Simulation summary

Task: estimate the r²SCAN+rVV10 result for the (001) surface of As4Te4 (space group P21/c).
Answer: γ_surf 0.24 J/m^2

Q: What does r2SCAN meta-GGA give for the (10-10) surface plane of hexagonal CrNaTe2 (space group P6_3mc)?
A: The γ_surf is 0.44 J/m^2.

Q: What does r2SCAN meta-GGA give for the (010) surface plane of orthorhombic N2ZnZr (space group Pna2_1)?
A: The γ_surf is 1.63 J/m^2.

Task: estimate the r²SCAN+rVV10 result for the (0001) surface of Sr3MgAs6O18I2 (space group P3).
Answer: γ_surf 0.13 J/m^2

Q: What does r2SCAN meta-GGA give for the (0001) surface plane of rhombohedral Be4LiP3 (space group R-3m)?
A: The γ_surf is 0.51 J/m^2.

Task: estimate the r2SCAN meta-GGA result for the (02-21) surface plane of rhombohedral AlBiNaO6Os (space group R3) (remark: may be polar).
Answer: γ_surf 1.03 J/m^2

Task: estimate the r2SCAN meta-GGA result for the (20-21) surface plane of hexagonal Al5Mn3Y4 (space group P-6m2).
Answer: γ_surf 1.40 J/m^2

Task: estimate the r²SCAN+rVV10 result for the (211) surface plane of cubic Bi2Mg9Te6 (space group I2_13) (remark: may be polar).
Answer: γ_surf 0.50 J/m^2

Q: What does r²SCAN+rVV10 give for the (010) surface plane of perovskite BaS3Zr (space group Pnma) (remark: may be polar)?
A: The γ_surf is 0.75 J/m^2.

Task: estimate the r2SCAN meta-GGA result for the (11-1) surface plane of monoclinic AgGaS2 (space group P2/m) (remark: perhaps lowered by a distortion).
Answer: γ_surf 0.32 J/m^2

Q: What does r2SCAN meta-GGA give for the (110) surface of antifluorite Rb2O (space group Fm-3m)?
A: The γ_surf is 0.28 J/m^2.

Q: What does r2SCAN meta-GGA give for the (01-12) surface plane of rhombohedral Fe3Lu (space group R-3m)?
A: The γ_surf is 1.88 J/m^2.

Task: estimate the r2SCAN meta-GGA result for the (110) surface plane of orthorhombic Mg2(CH2O2N)(BO3) (space group Ama2) (remark: perhaps lowered by a distortion).
Answer: γ_surf 0.64 J/m^2

Q: What does r2SCAN meta-GGA give for the (103) surface of Li2Hf2IrPtAlSn (space group I212121)?
A: The γ_surf is 1.78 J/m^2.

Task: estimate the r²SCAN+U result for the (10-14) surface of CrWF6 (space group R32) (remark: may be polar).
Answer: γ_surf 0.89 J/m^2

Q: What does r2SCAN meta-GGA give for the (211) surface plane of zinc-blende MgTe?
A: The γ_surf is 0.54 J/m^2.